DFT results

CsSnF3 [Pnma], neutral F vacancy (site 1 of 3), 40-atom cell, from the pure elements / r2SCAN / ΔE<sub>f</sub>: 5.3 eV
CuCoS2, (11-20) film, about 12 Å thick (on the ordered crystal's own axes) / HSE06 / ionization potential: 6.2 eV
Mg2RuH6 [Fm-3m], neutral H vacancy, 72-atom cell / DSH (remark: doubtful) / computed widest band gap in the vicinity of the Fermi level: 2.062 eV
CsCo<sub>2</sub>P<sub>2</sub>(100) surface [I4/mmm], 7.3 Å film / MGGAC / magnetization M: 0.2 μB per atom
CdZn2S2Se [R3m] / LDA / atomic volume: 22 Å^3/atom
Mg<sub>4</sub>Ag<sub>3</sub>Ge(11-20) surface [R-3m], 11.6 Å film / r2SCAN / work function Φ: 4.0 eV
In3AlSb4 [P-1], neutral Sb vacancy (next to 2 Al and 4 In), 32-atom cell, from the pure elements / WC (remark: doubtful: it includes the strain energy of another functional's geometry) / ΔE<sub>f</sub>: 0.7 eV
BaGa<sub>3</sub>Si [I4mm], point defect Si<sub>Ga</sub> (q = 0) (4-fold site), 45-atom cell, from the pure elements / SevenNet-l3i5 (machine-learned potential) / ΔE<sub>f</sub>: 0.4 eV
Ru<sub>3</sub>Ir [Pmmn] / MS-B86bl / atomic volume: 14 Å^3/atom
La<sub>2</sub>ScAlO<sub>6</sub> [R-3] / DSH / computed bandgap: 7.1 eV
La2AgCu [Pmn21], Au substituting for Ag, 1 in 8 / PBEsol / electronic DOS in a window of about ±0.4 eV centered on the Fermi energy: 0.964 states/eV per atom
SnGe<sub>8</sub>Si [R3m], point defect In<sub>Ge</sub> (site 4 of 8), 1 in 24 / GFN1-xTB (tight binding) / electronic DOS in a window of about ±0.4 eV centered on the Fermi energy: 0.174 states/eV per atom
Pt8Al [I4/mmm] / MEAM (force field) / G<sub>H</sub>: 70.02 GPa / aggregate Young's modulus Y (VRH): 194.1 GPa / elastic stiffness constant C<sub>11</sub>: 384.2 GPa / elastic stiffness constant C<sub>12</sub>: 218.4 GPa / elastic stiffness constant C<sub>13</sub>: 247.2 GPa / elastic stiffness constant C<sub>33</sub>: 354.1 GPa
SrPt4B [P6/mmm], neutral Pt vacancy (13-fold site), 36-atom cell / MS1 / electronic DOS in a window of about ±0.4 eV centered on the Fermi energy: 0.488 states/eV per atom
La<sub>2</sub>Zn<sub>5</sub>Al<sub>3</sub> [P-4m2], point defect V<sub>La</sub> (q = 0), 40-atom cell / r2SCAN / avg. 1NN radial relaxation around the defect (+ outward, − inward): -0.021 Å / maximum host-atom displacement Δr<sub>max</sub>: 0.203 Å
Ag<sub>5</sub>Al(010) surface [Cmmm], 12.1 Å film / LDA / work function Φ: 4.6 eV